Computed values

When a surface In atom (bonded to 4 O, and to Cl of the adsorbate; 1.3 Å below the adsorbate-free surface's top heavy atom) beside reacted SiMe3Cl (split into C3H9Si (on O) and Cl (on In)) on OH-terminated amorphous InGaZnO4 (6.9 OH nm⁻²) (coverage 0.86 × 10¹⁴ cm⁻²) is calculated with HSE06 ΔSCF on r²SCAN+rVV10 geometries (remark: its lab check passed, but had no case like this; one small patch, and a learned potential made the glass; the surface is metastable, as it has a lower form; other products may be lower), the In 3d5/2 binding energy shift relative to the substrate peak is 0.75 eV.

We ran HSE06 ΔSCF on r²SCAN+rVV10 geometries on a surface In atom (bonded to 5 O; 1.5 Å below the adsorbate-free surface's top heavy atom) beside the adsorbed product of the step O-H* + HfCl4 → O-HfCl3* + HCl on hydroxylated bixbyite In2O3(111), with 3.4 bridging OH per nm² (coverage 0.56 per nm²) (remark: its lab check passed, but had no case like this; the product may have lower forms) and found that its In 3d5/2 binding energy shift relative to the substrate peak is 0.55 eV.